First-principles data

1. trigonal YAl2Si2 in P-3m1, relaxed using the r2SCAN functional: r2SCAN + Boltzmann transport with a constant mean free path (remark: not checked against measurements) transverse orbital magnetoresistance Δρ/ρ (averaged over three axes, with field times mean free path at 100 T nm) 0.73 %, transverse orbital magnetoresistance Δρ/ρ (averaged over three axes, with field times mean free path at 1000 T nm) 28 %, longitudinal orbital magnetoresistance Δρ/ρ (averaged over three axes, with field times mean free path at 100 T nm) 0.63 %, longitudinal orbital magnetoresistance Δρ/ρ (averaged over three axes, with field times mean free path at 1000 T nm) 29 %
2. tetragonal Ba3Rh4Ge16 in I4/mmm, relaxed using the r2SCAN functional: r2SCAN + Boltzmann transport with a constant mean free path (remark: not checked against measurements) transverse orbital magnetoresistance Δρ/ρ (averaged over three axes, with field times mean free path at 100 T nm) 8.0 %, transverse orbital magnetoresistance Δρ/ρ (averaged over three axes, with field times mean free path at 1000 T nm) 160 %, longitudinal orbital magnetoresistance Δρ/ρ (averaged over three axes, with field times mean free path at 100 T nm) 3.3 %, longitudinal orbital magnetoresistance Δρ/ρ (averaged over three axes, with field times mean free path at 1000 T nm) 37 %
3. Ni3AuSi6 in R-3m, r2SCAN structure: r2SCAN + Boltzmann transport with a constant mean free path (remark: not checked against measurements) transverse orbital magnetoresistance Δρ/ρ (averaged over three axes, with field times mean free path at 100 T nm) 1.3 %, transverse orbital magnetoresistance Δρ/ρ (averaged over three axes, with field times mean free path at 1000 T nm) 49 %, longitudinal orbital magnetoresistance Δρ/ρ (averaged over three axes, with field times mean free path at 100 T nm) 1.1 %, longitudinal orbital magnetoresistance Δρ/ρ (averaged over three axes, with field times mean free path at 1000 T nm) 33 %
4. orthorhombic La4C2Br5 in Immm, r2SCAN-optimized geometry with lattice parameters a < b < c: PBEsol + Boltzmann transport with a constant mean free path (remark: not checked against measurements; without dispersion, so weakly bound layers or chains may lie too far apart) transverse orbital magnetoresistance Δρ/ρ (averaged over three axes, with field times mean free path at 100 T nm) 0.97 %, transverse orbital magnetoresistance Δρ/ρ (averaged over three axes, with field times mean free path at 1000 T nm) 52 %, longitudinal orbital magnetoresistance Δρ/ρ (averaged over three axes, with field times mean free path at 100 T nm) 0.47 %, longitudinal orbital magnetoresistance Δρ/ρ (averaged over three axes, with field times mean free path at 1000 T nm) 9.1 %